Computed values

Task: estimate the r²SCAN+rVV10 with HSE06 band edges result for a Te-on-I substitution in α-I₂Zr (reduced coordinates (0.95, 0.25, 0.65), position 2e).
Answer: (0/−) defect level above the top of the valence band 0.48 eV and (0/−) defect level below the bottom of the conduction band 0.17 eV

Task: estimate the HSE06 result for a N-on-Se substitution in CdGa₄Sb₄Se [R3m].
Answer: (0/−) defect level above the top of the valence band 0.03 eV and (0/−) defect level below the bottom of the conduction band 0.77 eV

Task: estimate the PBE0 result for C on N's site next to a vacancy of B in BN [F-43m] (remark: C_N–v_B can rearrange into a lower defect).
Answer: (0/−) defect level above the top of the valence band 2.45 eV and (−/2−) defect level above the top of the valence band 3.05 eV

Task: estimate the r²SCAN with HSE06 band edges result for a Co-on-Sb substitution in BaO₆Sb₂ [P3̄1m] (remark: further charges may be stable).
Answer: (+/0) defect level above the top of the valence band 1.12 eV, (+/0) defect level below the bottom of the conduction band 3.71 eV, (0/−) defect level above the top of the valence band 2.37 eV, (0/−) defect level below the bottom of the conduction band 2.46 eV, (−/2−) defect level above the top of the valence band 3.80 eV and (−/2−) defect level below the bottom of the conduction band 1.03 eV

Task: estimate the PBE0 result for the Y–Y complex (Y_Hf–Y_Hf) in HfO₄Zr [Pc] (alloy with ordered site occupancy) (remark: the host may rearrange around Y_Hf–Y_Hf(+1)).
Answer: (+/0) defect level above the top of the valence band 0.89 eV

Task: estimate the r²SCAN+rVV10 with HSE06 band edges result for a Tm-on-Dy substitution in DyRbS₂ [R3̄m] (remark: 4f levels left out).
Answer: (+/0) defect level above the top of the valence band 0.01 eV and (+/0) defect level below the bottom of the conduction band 3.19 eV

Q: What does DD-RSH-CAM give for Ag on Ba's site in BaAgScSe3 [P21/m]?
A: The (0/−) defect level above the top of the valence band is 0.03 eV and the (0/−) defect level below the bottom of the conduction band is 1.72 eV.

Task: estimate the PBE0 result for the Ge–vacancy complex (Ge_Al–V_O) in corundum (Al₂O₃) (remark: Ge_Al–v_O can rearrange into a lower defect).
Answer: (3+/+) defect level above the top of the valence band 2.71 eV, (+/0) defect level above the top of the valence band 6.09 eV, (0/−) defect level above the top of the valence band 6.38 eV and (−/2−) defect level above the top of the valence band 7.05 eV

Task: estimate the r²SCAN result for the Al–vacancy complex (Al_Si–V_O) in zircon-type O₄SiZr.
Answer: (2+/+) defect level above the top of the valence band -0.26 eV, (+/0) defect level above the top of the valence band 2.99 eV, (0/−) defect level above the top of the valence band 3.24 eV and (−/2−) defect level above the top of the valence band 5.41 eV

Q: What does HSE06 give for a native Zr interstitial in N₂O₃Zr₃ [Cm]?
A: The (4+/3+) defect level above the top of the valence band is 2.35 eV, the (4+/3+) defect level below the bottom of the conduction band is 1.53 eV, the (3+/2+) defect level above the top of the valence band is 2.63 eV and the (3+/2+) defect level below the bottom of the conduction band is 1.25 eV.

Q: What does PBE0 give for the Al–F complex (Al_Ga–Fᵢ) in GaInO₄Zn [P2/m] (alloy with ordered site occupancy) (remark: Al_Ga–F_i can rearrange into a lower defect)?
A: The (0/−) defect level above the top of the valence band is 1.36 eV.

Task: estimate the HSE06 result for a Sn-on-Ga substitution in AgGaS₄Si [I4̄].
Answer: (+/0) defect level above the top of the valence band 2.16 eV, (+/0) defect level below the bottom of the conduction band 1.40 eV, (0/−) defect level above the top of the valence band 2.22 eV and (0/−) defect level below the bottom of the conduction band 1.33 eV